Simulation summary

InAl2N3 in P3m1, +2.25% equibiaxial strain in (10-10), other strain components zero | hybrid DFT (HSE06) | calculated minimum direct band gap 1.926 eV